Computed values

compound; space group; functional; states at Fermi level with spin-orbit coupling [per eV per atom]
VIrGa; P-62m; r2SCAN meta-GGA; 0.32
cubic Ce3CBi; Pm-3m; r2SCAN meta-GGA; 1.43
orthorhombic IrEu3O7; Cmcm; r2SCAN meta-GGA; 0.59
rhombohedral Bi6InMg7; R3; r2SCAN+rVV10; 0.19
trigonal TaSc2Ba3O9; P-3m1; r2SCAN meta-GGA; 0.30
rhombohedral Ru4Sc3Th; R-3m; r2SCAN meta-GGA; 0.44
monoclinic URh2Na3Se6; C2/m; r2SCAN meta-GGA; 0.08
PdCu4Au5; P4/mmm; r2SCAN meta-GGA; 0.30